Calculated properties

ordered Hf0.5Zr0.5C (110) surface [P4/mmm, #123], 9.3 Å thick film | LDA | workfunction: 4.10 eV
BaTe3 [P-421m], (100) surface, 7.9 Å film | GGA-PBE | ionisation energy: 4.43 eV
Al6 Nb1 Ti1 [Cmmm, #65], neutral Nb-on-Ti antisite defect, 48-atom supercell, referenced to the pure elements | GGA-PBEsol (remark: doubtful: it includes the strain energy of another functional's geometry) | defect formation energy: -0.07 eV
Sc4GeTe7 [P-3m1], Sb substituting for Te (site 4 of 4), 1 in 21 | r²SCAN+rVV10 | ΔE_sub: 1.33 eV
Ni2SbAs [P-6m2], (11-20) surface, 11.3 Å film | MACE-MPA-0 (machine-learned potential) | surface energy per unit area: 0.86 J/m²
Cd3 Hg2 Te7 Zn2 [R3m, #160], Sb on the Te site (site 3 of 7), Sb doping level: 4.76% | GGA-PBE (remark: doubtful) | total spin magnetic moment of the cell: 0.367 μ_B | maximum spin magnetic moment on a single atom: 0.038 μ_B
Sb2 Se3 [Pnma, #62], nanosheet, 1 ML | PET-OMAD-S+D3(BJ) (machine-learned potential) | cleaving energy: 0.90 J/m²
D0c Pt3Al, neutral Al vacancy defect, 32-atom cell, Pt-rich growth conditions | r²SCAN | defect formation energy: 0.90 eV
Hf3ZrTi2N6 [P-1], neutral Ti vacancy, 24-atom cell | GGA-PBEsol | density of states N(E) averaged over approximately E_F ± 0.4 eV: 0.297 states/eV per atom
Br4 Cd1 Fe1 [C2/m, #12], nanosheet, 1 ML | LDA | density of states N(E) averaged over approximately E_F ± 0.2 eV: 0.977 states/eV per atom | spin polarization ratio near the Fermi energy: -100 % | maximum spin magnetic moment on a single atom: 3.359 μ_B
hexagonal close-packed Ge (0001) surface, 12.5 Å thick film | PW91 (remark: doubtful: it includes the strain energy of another functional's geometry) | surface energy per unit area: 0.50 J/m² [experiment: Ge (Fd-3m): surface energy = 1.06 J/m² ({111} implied)]
ordered Sc0.8In0.2N (110) surface [I4/mmm, #139], 6.8 Å thick film | r²SCAN+D3(BJ)-ATM | ionisation energy: 3.93 eV
Li16 Nb1 O1 P8 Ta1 [R3, #146] | GGA-PBEsol | mass density: 2.543 g cm⁻³ | average nearest-neighbour interatomic distance: 2.335 Å | lattice parameter along the a axis: 7.012 Å | c: 29.85 Å | average bond length from Ta to its 4 closest atoms: 2.362 Å | average bond length from Nb to its 4 closest atoms: 2.362 Å
C5 Ge1 Si5 Sn1 [Cm, #8], neutral Si vacancy defect (site 2 of 5), 36-atom supercell, referenced to the pure elements | GGA-PBEsol | defect formation energy: 3.95 eV
In3 Sn2 [C2/m, #12] | GGA-PBE (remark: without LO-TO splitting) | ω_max(Γ): 98 cm⁻¹
O5 Ti1 W1 (100) surface [Pmn2_1, #31], 3.8 Å thick film | GGA-PBE | computed energy band gap: 2.58 eV
Cd1 Ge1 N2 [P3m1, #156] | PW91 | density of states N(E) averaged over approximately E_F ± 0.2 eV: 0.123 states/eV per atom
ordered W0.25Mo0.75S2 [Pmm2, #25], neutral interstitial W, periodic cell with 24 atoms | PBE+D3(BJ) | maximum atomic displacement in the host lattice: 0.960 Å
YSc2N3 [P-3m1] | GGA-PBE | density of states N(E) averaged over approximately E_F ± 0.2 eV: 0.023 states/eV per atom
OsS2 [Pnnm], (100) surface, 18.0 Å film | GGA-PBEsol | workfunction: 4.95 eV
Ba2N [R-3m], (11-20) surface, 11.8 Å film | r²SCAN | workfunction: 2.10 eV
Bi1 Nb1 O12 Pb4 Sc2 [Pmm2, #25] | LDA | computed energy band gap: 0.69 eV
ordered WS1.75Te0.25 [Cm, #8], nanosheet, 1 ML | PBE+D3(BJ) (remark: doubtful) | ionisation energy: 5.69 eV
Ga4Te2SeS [P3m1], neutral S-on-Te antisite (site 2 of 2), 32-atom cell, from the pure elements | PET-OMat-S+D3(BJ) (machine-learned potential) | defect formation energy: -0.90 eV